First-principles data

- CdGe2HfO5 (P3m1), keeping the ZnGe2HfO5 lattice: rVV10 mean nearest-neighbor separation 2.101 angstrom, mean distance d_avg of the 3 nearest atoms from the Cd site 2.089 angstrom
- HfN (P63/mmc): PBEsol (remark: doubtful) mean magnitude of the group velocity on the Fermi surface 5.122 10⁵ m/s
- AlCuAgPt (Pmmm), biaxially strained by -1% in the (001) plane: LDA mean density of states in a window of roughly ±0.2 eV centred on EF 0.358 states/eV per atom, mean magnitude of the group velocity on the Fermi surface 7.202 10⁵ m/s, energy relative to the unstrained structure 2.256 meV/atom, mean in-plane stress (negative in compression) -2.646 GPa
- CuNi (P-6m2): PBE (remark: doubtful) mean density of states in a window of roughly ±0.2 eV centred on EF 0.897 states/eV per atom
- CSi2N4 (P21/m), +1% uniaxial strain parallel to [010]: PBEsol volume 9.1 Å3/atom
- Hf2CaSrO6 (P4/mmm): PBE+U calculated electronic band gap 3.64 eV
- spinel In2ZnO4 (Fd-3m): HSE06@PBE calculated electronic band gap 2.86 eV
- Ba2CsPI2 (P-6m2), under +3.38% shear between [0001] and [11-20]: optB86b-vdW electron effective mass m* 0.40 m_e
- ordered PbGe0.6Si0.4 (Cm), keeping the Sn5Ge3Si2 lattice: PBE mean density of states in a window of roughly ±0.2 eV centred on EF 0.118 states/eV per atom
- NiO (Fm-3m): MACE-MPA-0 (machine-learned potential) speed of sound (longitudinal, polycrystalline) 7.407 km s⁻¹, transverse acoustic velocity vT in polycrystalline form 4.249 km s⁻¹, Debye temperature from elastic constants 661.4 K; vs measured: longitudinal speed of sound 6.6 km/s (293 K), transverse speed of sound 3.68 km/s (293 K), Debye temperature 579 K (298 K, from elastic constants, sound velocities)
- HfTi2SiO8 (P2/m): optB88-vdW electron effective mass m* 1.09 m_e
- Sc3InO6 (R3): optB88-vdW electron effective mass m* 0.61 m_e